Simulation summary

r2SCAN+rVV10//rev-vdW-DF2 run on net ALD reaction PtF6(g) + 5/4 Si2H6(g) → PtSi(s) + 15/4 H2(g) + 3/2 SiF4(g) (remark: this method missed its lab check, putting depositions too far uphill) finished: reaction energy from total electronic energies = -18.78 eV, reaction Gibbs energy at 200 °C with all gaseous species at partial pressures of 1 bar = -20.25 eV, reaction Gibbs energy at 300 °C with all gaseous species at partial pressures of 1 bar = -20.53 eV, reaction Gibbs energy at 400 °C with all gaseous species at partial pressures of 1 bar = -20.82 eV
optB88-vdW//rev-vdW-DF2 run on reaction Ru(C6H6)(chd)(g) + 3 CH3OH(g) → Ru(s) + 2 cyclo[CH2CH2CH2CH2CHCH](g) + 3 HCHO(g), chd: 1,3-cyclohexadiene (remark: this method missed its lab check, putting depositions too far uphill) finished: reaction energy from total electronic energies = 0.03 eV, reaction Gibbs energy at 200 °C with all gaseous species at partial pressures of 1 bar = -0.81 eV, reaction Gibbs energy at 300 °C with all gaseous species at partial pressures of 1 bar = -0.94 eV, reaction Gibbs energy at 400 °C with all gaseous species at partial pressures of 1 bar = -1.07 eV
RPBE//rev-vdW-DF2 run on reaction of Rh(CH2CHCH2)3 vapor with 9 equiv of HCOOH gas yielding solid rhodium, 18 equiv of CO gas and 33/2 equiv of H2 gas (remark: this method missed its lab check, putting depositions too far uphill) finished: reaction energy from total electronic energies = 18.21 eV, reaction Gibbs energy at 200 °C with all gaseous species at partial pressures of 1 bar = -1.94 eV, reaction Gibbs energy at 300 °C with all gaseous species at partial pressures of 1 bar = -5.28 eV, reaction Gibbs energy at 400 °C with all gaseous species at partial pressures of 1 bar = -8.64 eV
rev-vdW-DF2 run on the reaction Ir(EtCp)(CO)2(g) → Ir(s) + cyclo[C(CHCH3)CHCHCHCH](g) + 2 CO(g) + 1/2 H2(g) (remark: this method missed its lab check, putting depositions too far uphill) finished: reaction energy from total electronic energies = 2.37 eV, reaction Gibbs energy at 200 °C with all gaseous species at partial pressures of 1 bar = 0.34 eV, reaction Gibbs energy at 300 °C with all gaseous species at partial pressures of 1 bar = -0.03 eV, reaction Gibbs energy at 400 °C with all gaseous species at partial pressures of 1 bar = -0.39 eV
optB88-vdW//rev-vdW-DF2 run on reaction 2/3 Ru3(CO)12(g) + 3 SiH4(g) → Ru2Si3(s) + 8 CO(g) + 6 H2(g) (remark: this method missed its lab check, putting depositions too far uphill) finished: reaction energy from total electronic energies = 3.24 eV, reaction Gibbs energy at 200 °C with all gaseous species at partial pressures of 1 bar = -3.88 eV, reaction Gibbs energy at 300 °C with all gaseous species at partial pressures of 1 bar = -5.23 eV, reaction Gibbs energy at 400 °C with all gaseous species at partial pressures of 1 bar = -6.57 eV
RPBE//rev-vdW-DF2 run on reaction MoO2Cl2(g) + 3 SiH4(g) → Mo(s) + SiCl2(g) + 2 SiH3OH(g) + 2 H2(g) (remark: this method missed its lab check, putting depositions too far uphill) finished: reaction energy from total electronic energies = -0.34 eV, reaction Gibbs energy at 200 °C with all gaseous species at partial pressures of 1 bar = -0.96 eV, reaction Gibbs energy at 300 °C with all gaseous species at partial pressures of 1 bar = -1.11 eV, reaction Gibbs energy at 400 °C with all gaseous species at partial pressures of 1 bar = -1.27 eV
rev-vdW-DF2 run on reaction Co(tmeda)Cl2(g) + 16/3 SiH2I2(g) → CoSi2(s) + tmeda(g) + 8/3 SiI4(g) + 2/3 SiHCl3(g) + 5 H2(g), tmeda: tetramethylethylenediamine (remark: this method missed its lab check, putting depositions too far uphill) finished: reaction energy from total electronic energies = -2.80 eV, reaction Gibbs energy at 200 °C with all gaseous species at partial pressures of 1 bar = -4.05 eV, reaction Gibbs energy at 300 °C with all gaseous species at partial pressures of 1 bar = -4.27 eV, reaction Gibbs energy at 400 °C with all gaseous species at partial pressures of 1 bar = -4.49 eV
r2SCAN+rVV10//rev-vdW-DF2 run on reaction 4 RhSi(s) + Rh(CH2CHCH2)(CO)2(g) → Rh5Si3(s) + SiO2(s) + 15/4 C(s) + 5/4 CH4(g) (remark: this method missed its lab check, putting depositions too far uphill) finished: reaction energy from total electronic energies = -7.89 eV, reaction Gibbs energy at 200 °C with all gaseous species at partial pressures of 1 bar = -7.44 eV, reaction Gibbs energy at 300 °C with all gaseous species at partial pressures of 1 bar = -7.36 eV, reaction Gibbs energy at 400 °C with all gaseous species at partial pressures of 1 bar = -7.26 eV
RPBE//rev-vdW-DF2 run on reaction 11/2 [Al(N(CH3)2)3]2(g) + RuF5(g) → RuAl6(s) + 5 Al(N(CH3)2)2F(g) + 23/2 HN(CH3)2(g) + 23/2 CH3NCH2(g) (remark: this method missed its lab check, putting depositions too far uphill) finished: reaction energy from total electronic energies = 5.56 eV, reaction Gibbs energy at 200 °C with all gaseous species at partial pressures of 1 bar = -13.93 eV, reaction Gibbs energy at 300 °C with all gaseous species at partial pressures of 1 bar = -17.69 eV, reaction Gibbs energy at 400 °C with all gaseous species at partial pressures of 1 bar = -21.41 eV
RPBE//rev-vdW-DF2 run on reaction 3 MoCl4(g) + SiHCl3(g) + 7 H2(g) → Mo3Si(s) + 15 HCl(g) (remark: this method missed its lab check, putting depositions too far uphill) finished: reaction energy from total electronic energies = 2.97 eV, reaction Gibbs energy at 200 °C with all gaseous species at partial pressures of 1 bar = 0.61 eV, reaction Gibbs energy at 300 °C with all gaseous species at partial pressures of 1 bar = 0.11 eV, reaction Gibbs energy at 400 °C with all gaseous species at partial pressures of 1 bar = -0.39 eV
r2SCAN+rVV10//rev-vdW-DF2 run on reaction 20 CuAl2(s) + [Al(N(CH3)2)3]2(g) → 4 Al4C3(s) + 20 CuAl(s) + 6 AlN(s) + 18 H2(g) (remark: this method missed its lab check, putting depositions too far uphill) finished: reaction energy from total electronic energies = -15.95 eV, reaction Gibbs energy at 200 °C with all gaseous species at partial pressures of 1 bar = -27.90 eV, reaction Gibbs energy at 300 °C with all gaseous species at partial pressures of 1 bar = -29.53 eV, reaction Gibbs energy at 400 °C with all gaseous species at partial pressures of 1 bar = -31.19 eV
r2SCAN+rVV10//rev-vdW-DF2 run on reaction 1/2 [NiCl2]2(g) + 6 SiH3Cl(g) → NiSi2(s) + 4 SiCl2(g) + 9 H2(g) (remark: this method missed its lab check, putting depositions too far uphill) finished: reaction energy from total electronic energies = 3.13 eV, reaction Gibbs energy at 200 °C with all gaseous species at partial pressures of 1 bar = -0.86 eV, reaction Gibbs energy at 300 °C with all gaseous species at partial pressures of 1 bar = -1.60 eV, reaction Gibbs energy at 400 °C with all gaseous species at partial pressures of 1 bar = -2.34 eV
RPBE//rev-vdW-DF2 run on the reaction 7 CoSi2(s) + Co(CO)4(g) → 8 CoSi(s) + 2 SiO2(s) + 4 SiC(s) (remark: this method missed its lab check, putting depositions too far uphill) finished: reaction energy from total electronic energies = -11.24 eV, reaction Gibbs energy at 200 °C with all gaseous species at partial pressures of 1 bar = -9.20 eV, reaction Gibbs energy at 300 °C with all gaseous species at partial pressures of 1 bar = -8.80 eV, reaction Gibbs energy at 400 °C with all gaseous species at partial pressures of 1 bar = -8.38 eV
RPBE//rev-vdW-DF2 run on the reaction MoO2Cl2(g) + 2 SiCl4(g) + 7 H2(g) → MoSi2(s) + 10 HCl(g) + 2 H2O(g) (remark: this method missed its lab check, putting depositions too far uphill) finished: reaction energy from total electronic energies = 4.85 eV, reaction Gibbs energy at 200 °C with all gaseous species at partial pressures of 1 bar = 3.53 eV, reaction Gibbs energy at 300 °C with all gaseous species at partial pressures of 1 bar = 3.17 eV, reaction Gibbs energy at 400 °C with all gaseous species at partial pressures of 1 bar = 2.83 eV
r2SCAN+rVV10//rev-vdW-DF2 run on reaction TaI5(g) + 7/3 [AlI3]2(g) + 7 H2(g) → Al3Ta(s) + 5/3 AlI3(g) + 14 HI(g) (remark: this method missed its lab check, putting depositions too far uphill) finished: reaction energy from total electronic energies = 13.25 eV, reaction Gibbs energy at 200 °C with all gaseous species at partial pressures of 1 bar = 8.88 eV, reaction Gibbs energy at 300 °C with all gaseous species at partial pressures of 1 bar = 8.08 eV, reaction Gibbs energy at 400 °C with all gaseous species at partial pressures of 1 bar = 7.29 eV
r2SCAN+rVV10//rev-vdW-DF2 run on reaction 1/2 Ni2Si(s) + SiH2Cl2(g) → NiSi(s) + 1/2 SiCl4(g) + H2(g) (remark: not checked against measurements) finished: reaction energy from total electronic energies = -0.25 eV, reaction Gibbs energy at 200 °C with all gaseous species at partial pressures of 1 bar = -0.42 eV, reaction Gibbs energy at 300 °C with all gaseous species at partial pressures of 1 bar = -0.45 eV, reaction Gibbs energy at 400 °C with all gaseous species at partial pressures of 1 bar = -0.48 eV